Simulation summary

compound & case & method & length of the new silicon–oxygen bond in the reaction product [angstrom] & length of the new oxygen–hydrogen bond in the reaction product [angstrom] \\
\hline
single-silanol-terminated (101) surface of α-cristobalite SiO$_2$ with a hydroxyl density of 4.9 nm⁻² & etch step (*O)2SiF2 + HCOOH(g) → (*O)SiF2(OCHO) + *OH (HCOOH breaking the Si-O back bond; once the site has reacted with 1 HF), 1.63 nm² cell & r²SCAN+rVV10 & 1.64 & 0.98 \\